First-principles data

When Hf2Ni3Zn in P4mm is calculated with r²SCAN, the NN Hf–Ni separation is 2.58 angstrom and the NN Ni–Zn separation is 2.60 angstrom.